{"compound": "GeSn3O4", "space_group": "P4mm", "method": "PBE+rVV10L", "computed energy band gap [eV]": 0.26}
{"compound": "SbBN2", "space_group": "R3, rhombohedral", "method": "r²SCAN+rVV10", "computed energy band gap [eV]": 2.70}
{"compound": "Sb", "space_group": "Pm-3m", "system": "at 3 GPa", "method": "PBEsol", "computed energy band gap [eV]": 0.00, "experimental value": "Sb (amorphous) at ambient pressure: band gap 0.1 eV"}
{"compound": "Pb2ZrSnO6", "space_group": "P4/mmm, tetragonal", "system": "lattice parameters set to Pb2TiSnO6 values", "method": "r²SCANh", "computed energy band gap [eV]": 3.64}
{"compound": "In3As2Sb", "space_group": "P1, triclinic", "method": "r²SCAN+D4", "computed energy band gap [eV]": 0.00}
{"compound": "AlGaN2", "space_group": "C2/m", "method": "HSE06@PBE", "computed energy band gap [eV]": 2.63}
{"compound": "8H-SiC", "space_group": "P63mc", "method": "HSE06@PBE", "computed energy band gap [eV]": 2.71, "experimental value": "band gap 2.86 eV (8H, indirect, exciton gap)"}
{"compound": "BaSrTi2O6", "space_group": "Pm, monoclinic", "method": "HSEsol", "computed energy band gap [eV]": 3.42, "experimental value": "Ba0.5Sr0.5TiO3 (alloy, Pm-3m): optical gap 3.2 eV (film, spin-coated at 8000 rpm on Si, annealed at 850 C, Tauc plot from reflectance)"}
{"compound": "YScGa2O6", "space_group": "P2_1/c, monoclinic", "system": "(001)-plane biaxial strain: -3%", "method": "HSE06", "computed energy band gap [eV]": 4.21}
{"compound": "RhNi2AgAl4", "space_group": "P4/mmm, tetragonal", "method": "revTPSS", "computed energy band gap [eV]": 0.00}
{"compound": "InCu2", "space_group": "P6/mmm, hexagonal", "method": "PBEsol", "computed energy band gap [eV]": 0.00}
{"compound": "MgCd2Zn3O6", "space_group": "C222, orthorhombic", "system": "under biaxial strain of +1% in the (010) plane, other dimensions fixed", "method": "HSE06@PBE", "computed energy band gap [eV]": 1.99}
{"compound": "orthorhombic Ru2Si3", "method": "PBE0@PBE", "computed energy band gap [eV]": 1.72, "experimental value": "band gap 0.7 eV (orthorhombic, resistivity vs temperature)"}
{"compound": "NaLaZr2O6", "space_group": "Amm2", "method": "PBE", "computed energy band gap [eV]": 3.37}
{"compound": "SbNb2BiO10", "space_group": "Pm, monoclinic", "method": "revTPSS", "computed energy band gap [eV]": 0.00}
{"compound": "Cd3S2Se", "space_group": "P3m1, trigonal", "method": "GW (G₀W₀@PBE)", "computed energy band gap [eV]": 1.28}